crystal & space group & system & functional & result & experiment \\
\hline
Na2GeO3 & Cmc21 & - & HSE06 & computed min. direct gap 5.16 eV; density 3.31 g/cm3; formation energy with respect to competing phases -62 meV/atom & density = 3.31 g/cm³ (orthorhombic) \\
C$_6$H$_{16}$NBr & No. 4 & - & diffusion Monte Carlo on cohesion (with LDA's fixed nodes, against r²SCAN+rVV10) & cohesive energy correction ΔE$_{coh}$ from diffusion quantum Monte Carlo 0.01 eV per atom & - \\
NbInCs2Se4 & I-42m & - & r²SCAN+rVV10 & net magnetization 0.0 μB/atom & - \\
ErPt$_2$Ge & No. 62 & spin polarization neglected & GGA-PBE & formation energy -1.0 eV per atom & - \\
VS (vanadium(II) sulfide) & No. 194 & - & r²SCAN+rVV10 & current spin polarization along the optimal direction 0.0 %; maximum altermagnetic splitting ΔE$_{max}$ 0.00 eV; mean altermagnetic spin-splitting energy ⟨ΔE⟩ 0.000 eV; stabilization energy of the best altermagnetic state over the best non-altermagnetic state -176.7 meV per magnetic atom & - \\
Mg2CoH7 & Fm-3m & no spin & r²SCAN & computed band gap E$_g$ 1.6 eV & - \\
FeOCl-type titanium nitride bromide & - & - & G₀W₀@r²SCAN, before the exciton & computed QP gap E$_g$ (G₀W₀, no e–h interaction) 1.51 eV & - \\
NiPdF4 & I41md & - & r²SCAN+U & formation energy -1.8 eV per atom & - \\
NaY$_6$CoI$_{12}$ & No. 148 & - & r²SCAN+U+rVV10 & density 4.89 g/cm3; formation energy with respect to competing phases 8 meV/atom & - \\
EuGdO$_2$Cl & No. 12 & - & GGA-PBE & net magnetization 0.0 μB/atom & - \\
Sc$_2$RuSi$_2$ & No. 12 & - & r²SCAN & elastic shear modulus 76 GPa; tensile modulus 190 GPa & - \\
Cs3CoF6 & I4/m & no spin & r²SCAN+U & computed band gap E$_g$ 3.9 eV & - \\
LiNiF$_3$ & No. 62 & - & HSE06 & computed band gap E$_g$ 6.2 eV & - \\
RbAlO$_2$ (rubidium aluminate) & No. 19 & - & GGA-PBE & density 3.74 g/cm3; formation energy with respect to competing phases -147 meV/atom; E$_{coh}$ 5.12 eV per atom & - \\
RbTiCl$_3$ & No. 12 & - & r²SCAN+U+rVV10 & density 3.04 g/cm3 & - \\
Cu3Cl4 & P-43m & - & r²SCAN+D3 & volume per atom 20 Å³ per atom & - \\